Computed values

SevenNet-l3i5 (machine-learned potential) run on GaAlN2 (space group Pmc21) finished: enthalpy of formation = -0.98 eV per atom
DFT-r2SCAN run on Ca2FeNbO6 (space group P4/mmm) (remark: doubtful: it includes the strain energy of another functional's geometry) finished: enthalpy of formation = -2.79 eV per atom
optB88-vdW run on ordered Zr0.5Hf0.5GeSi (space group C2) finished: enthalpy of formation = -0.41 eV per atom
DFT-PBE run on O5TaV (space group Cmcm) (remark: doubtful: it includes the strain energy of another functional's geometry) finished: enthalpy of formation = -2.46 eV per atom
revTPSS run on RhTa2 (space group I4/mcm) (remark: doubtful: it includes the strain energy of another functional's geometry) finished: enthalpy of formation = -0.27 eV per atom
PBE+D3(BJ) run on AlBAsSb (space group R3m) finished: enthalpy of formation = 0.07 eV per atom
DFT (LDA) run on CHfMoP (space group P3m1) finished: enthalpy of formation = -0.56 eV per atom
SCAN run on wolframite-type scandium tantalate (space group P2/c) (remark: doubtful: it includes the strain energy of another functional's geometry) finished: enthalpy of formation = -3.52 eV per atom
DFT-PBEsol run on Ba3HfO9Ti2 (space group P4mm) finished: enthalpy of formation = -3.24 eV per atom
PET-MAD-S 1.6 (machine-learned potential) run on ordered Sc0.5Al0.5N (space group P3m1) finished: enthalpy of formation = -1.69 eV per atom
SevenNet-0 (machine-learned potential) run on ordered Hf0.5Zr0.5N (space group P4/mmm) finished: enthalpy of formation = -1.75 eV per atom
DFT-PBEsol run on ordered Sc0.75In0.25N (space group P21/m) finished: enthalpy of formation = -1.51 eV per atom
PET-MAD-S 1.6 (machine-learned potential) run on BeCd4Te5 (space group R3m) finished: enthalpy of formation = -0.51 eV per atom
DFT-PBE run on Co4HfNbSi4 (space group Cmmm) finished: enthalpy of formation = -0.66 eV per atom
MACE-MPA-0 (machine-learned potential) run on AgZr2 (space group Cmmm) finished: enthalpy of formation = 0.02 eV per atom
rSCAN run on wurtzite mercury selenide (remark: doubtful: it includes the strain energy of another functional's geometry) finished: enthalpy of formation = -0.29 eV per atom [expt.: HgSe (sphalerite, F-43m): formation enthalpy -58.6 kJ/mol, or -0.304 eV/atom]
r2SCAN+rVV10 run on Br3Cl3CrRu (space group R3) (remark: doubtful: it includes the strain energy of another functional's geometry) finished: enthalpy of formation = -1.05 eV per atom
SevenNet-0 (machine-learned potential) run on AlB2N3 (space group P-6m2) (remark: doubtful: it includes the strain energy of another functional's geometry) finished: enthalpy of formation = -0.61 eV per atom
DFT-PBE run on MoPdSi2 (space group P21) (remark: doubtful: it includes the strain energy of another functional's geometry) finished: enthalpy of formation = -0.37 eV per atom
DFT-PBE run on TaMoRu3Co3 (space group Pm) finished: enthalpy of formation = -0.12 eV per atom
SevenNet-0+D3(BJ) (machine-learned potential) run on AgCs2I6In (space group Fm-3m) finished: enthalpy of formation = -1.17 eV per atom
PET-OMat-S (machine-learned potential) run on N3TiVZr (space group P3m1) finished: enthalpy of formation = -1.49 eV per atom
r2SCAN+rVV10 run on AlGaInP3 (space group P3m1) (remark: doubtful: it includes the strain energy of another functional's geometry) finished: enthalpy of formation = -0.49 eV per atom
DFT (LDA) run on ordered PdNi3Ge0.5Si3.5 (space group Pm) (remark: doubtful: it includes the strain energy of another functional's geometry) finished: enthalpy of formation = -0.56 eV per atom
DFT (LDA) run on Lu3PbS4 (space group Pm-3m) (remark: doubtful: it includes the strain energy of another functional's geometry) finished: enthalpy of formation = -1.53 eV per atom
PET-OMat-S (machine-learned potential) run on LaMo2V (space group P2/m) finished: enthalpy of formation = 0.45 eV per atom
vdW-DF run on B4C4CaTi (space group P4/m) (remark: doubtful: it includes the strain energy of another functional's geometry) finished: enthalpy of formation = -0.31 eV per atom
DFT (LDA) run on HgZnSSe (space group R3m) finished: enthalpy of formation = -0.50 eV per atom
WC run on AlBiGaSb (space group P3m1) finished: enthalpy of formation = -0.01 eV per atom
PET-OMat-S (machine-learned potential) run on ZnSiPSb (space group Pmm2) finished: enthalpy of formation = -0.05 eV per atom
SevenNet-0 (machine-learned potential) run on Ba3ZrTi2O9 (space group Pmm2) finished: enthalpy of formation = -3.17 eV per atom
DFT-PBE run on dimolybdenum carbide (space group P-31m) finished: enthalpy of formation = -0.17 eV per atom [expt.: Mo2C (hexagonal, P63/mmc): formation enthalpy -11 kcal/mol]